We ran HISS on trigonal CSiSnZr (P3m1) and found that its volume is 18.8 Å³/atom.

We ran r²SCAN+rVV10 on GeSb2Te4 (R3m) (+3% uniaxial strain along [11-20]) and found that its energy relative to the unstrained cell is 5.072 meV/atom and its uniaxial stress, positive in tension is 1.692 GPa.

We ran AM05 on Ca2MgTe3 (P-3m1) and found that its calculated smallest direct gap is 2.299 eV.

We ran PET-MAD-S 1.6 (machine-learned potential) on tetragonal TiZnZr<sub>2</sub> (P4/mmm) and found that its volume is 19.6 Å³/atom.

We ran DFT-PBEsol on Pt2Mo-type VNi2 (Immm) and found that its density of states within about 0.2 eV of the Fermi level is 0.849 states/eV per atom and its mean Fermi velocity is 3.507 10⁵ m/s.

We ran DFT (r2SCAN) on orthorhombic HgSe<sub>3</sub>Te<sub>2</sub>Zn<sub>4</sub> (Imm2) and found that its formation energy is -0.61 eV/atom.

We ran r²SCAN+D3(BJ) on triclinic AsHg<sub>2</sub>I<sub>2</sub> (P-1) (at 8 GPa) and found that its volume is 26.8 Å³/atom.

We ran WC on Ag5AuIn2 (I4/mmm) and found that its calculated band gap is 0.00 eV.